TiAlN2 (I41/amd), interstitial Cd, an ordered alloy by RPBE on r2SCAN geometries (remark: not checked against measurements; a lower, disordered structure isn't counted; it pushes an atom of Ti off its site) → solution energy (against bulk Cd) 11.69 eV
bare Mo(110), band of the in-plane vibration of H bonded to three Mo (mixed with the up-and-down vibration of H bonded to three Mo; the higher in wavenumber of 2 such; one mode per cell) at the reacting site after the step H2O → OH* + H* (H2O dissociates at a bond to H), 1.1 nm² cell by r2SCAN+rVV10 (remark: not checked against measurements; the product may have lower forms) → infrared intensity (per cell, field normal to the surface) 0.2 km/mol
α-cristobalite SiO2(101) with 4.9 single silanols per nm², band of the torsion of OH bonded to Mo (mixed with the bend of OH bonded to Mo; the higher in wavenumber of 2 such; one mode per cell) at the reacting site after the step O-MoCl3(OH)* + H2O → O-MoCl2(OH)2* + HCl (earlier: MoCl5 binds at O-H and loses Cl as HCl, then H2O replaces the grafted group's Cl with OH, releasing HCl), 1.6 nm² cell by r2SCAN+rVV10 (remark: such values missed their lab check in r2SCAN+rVV10; the product may have lower forms; less sure, as it couples to atoms that were held) → harmonic wavenumber 780 cm-1, harmonic wavenumber with D in place of H 568 cm-1
amorphous In-Ga-Zn oxide (In:Ga:Zn = 1:2:1), O atom (bonded to 1 In and 2 Ga at 1.81 to 2.08 Å), defect-free, quenched sample 6 by LAK on r2SCAN geometries (remark: such values missed their lab check; a learned potential made the glass) → quadrupole coupling C_Q of ¹⁷O 4.40 MHz